Task: estimate the DD-r²SCAN result for substitutional rhenium on the hafnium site in monoclinic HfO2 in P2_1/c (total spin moment of 3 μB in the 0 charge state and 2 μB in the -1 charge state) (remark: such values missed their lab check).
Answer: relaxation energy (charge 0, from the geometry of charge -1) 0.89 eV, Huang Rhys factor (charge 0, from the geometry of charge -1) 16, effective phonon energy (charge 0, along the 0/-1 configuration coordinate) 48 meV, relaxation energy (charge -1, from the geometry of charge 0) 0.85 eV, Huang Rhys factor (charge -1, from the geometry of charge 0) 16 and effective phonon energy (charge -1, along the 0/-1 configuration coordinate) 45 meV